Simulation summary

1. AuI$_5$K$_2$O$_{15}$ (Cmc2$_1$): r2SCAN nearest neighbours (I–O) 1.80 Å, nearest neighbours (Au–O) 1.99 Å, nearest neighbours (K–O) 2.76 Å
2. C22H32NiO4P2S4 (P-1): r2SCAN+rVV10 formation energy -0.25 eV per atom
3. Ba4Te3Se (Cmmm): r2SCAN+rVV10 bulk over shear modulus 1.73, longitudinal sound speed 3.45 km/s, transverse sound speed 1.97 km/s, mean sound speed 2.19 km/s, Debye temperature 188 K, minimum lattice thermal conductivity 0.34 W/(m K)
4. Sm3RuO7 (Amm2): HSE06 (remark: 4f levels left out) computed band gap 2.53 eV
5. Ce$_3$DyK$_4$S$_8$ (R$\bar{3}$m): r2SCAN+rVV10 electron mass (in the ab plane) 1.1 m_e, electron mass (along c) 1.1 m_e
6. Ca$_2$Ge$_4$Ir$_3$Pt (P$\bar{4}$m2): r2SCAN elastic constant (C11) 167 GPa, elastic constant (C12) 129 GPa, elastic constant (C13) 125 GPa, elastic constant (C33) 209 GPa, elastic constant (C44) 48.2 GPa, elastic constant (C66) 51.2 GPa
7. Cu$_4$Er$_3$Sn$_4$ (Immm): r2SCAN resistivity times mean free path along worst axis 49.2 ×10⁻¹⁶ Ω m²
8. SrPdP6 (C2/m): r2SCAN gap slope with pressure 103 meV/GPa, computed gap slope with log volume -3.57 eV, computed least direct gap slope with log volume -1.87 eV, hydrostatic bulk modulus 34.6 GPa